| compound | symmetry | system | functional | result |
|---|---|---|---|---|
| tetragonal NbMnPt14 | P4/mmm | neutral Pt vacancy (V_{Pt}) (site 2 of 5), 32-atom simulation cell | r2SCAN | density of states within about 0.4 eV of the Fermi level 0.981 states/eV per atom; spin polarisation near the Fermi level 5.97 %; largest spin moment on one atom 4.148 μB |
| monoclinic Hf5Te8 | C2/m | neutral Hf vacancy (V_{Hf}) (site 1 of 3), 26-atom supercell, Hf-rich conditions | PBEsol | formation energy 0.6 eV |
| cubic LiLuPdGe | F-43m | - | HSE06 | theoretical widest gap near the Fermi level 0.582 eV; theoretical gap between filled and empty levels 0.582 eV |
| NiGaO3 | - | (001)-oriented film, ~9 Å thick ({0001} of the parent hexagonal lattice), outermost Ga replaced by Al | PBEsol | magnetic moment 0.2 μB/atom |
| tetragonal BaSr15 | P4/mmm | neutral Sr vacancy (V_{Sr}) (site 1 of 7), 32-atom supercell, Sr-rich conditions | PBEsol | formation energy 1.1 eV |
| Pb2SnS3 | - | (100)-oriented film, approx. thickness: 8 Å, orientation: {110} (parent cubic basis), substitution: Zn for outermost Pb | vdW-DF3-opt1 | ionization potential 5.1 eV |
| monoclinic YAuBi2 | C2/m | - | AM05 | density of states within about 0.4 eV of the Fermi level 0.435 states/eV per atom |
| tetragonal Zr2Sb | I4/mmm | (100) slab, film 8.2 angstroms in thickness | PBEsol | work function 3.8 eV |